Simulation summary

Within DFT-HSE06, VFeP2S6 in C2 (+1% biaxial strain in the (001) plane) (remark: doubtful: it includes the strain energy of another functional's geometry) is found to have a ΔE vs. the undeformed cell of 1.765 meV atom⁻¹. Hf5ZrN6 in P-6m2, hexagonal (ε_biax = -2% in the (0001) plane) was studied in DFT-r2SCAN (remark: doubtful), where its ΔE vs. the undeformed cell equals 20.52 meV atom⁻¹.